formula; space group; case; theory; result; observed
HfTiSnSe₂S₄; Cm, monoclinic; -; HSE06+D3; "S–neighbour distance averaged over the 3 closest atoms 2.502 Å; Se–neighbour distance averaged over the 3 closest atoms 2.656 Å"; -
Pd₃Te₄ (10-11) surface; R-3m, rhombohedral; t_film = 3.5 Å; v2-sregTM; calculated VBM–CBM gap 0.00 eV; bulk Pd1.5Te2 (alloy): band gap 0 eV (a metal, no gap)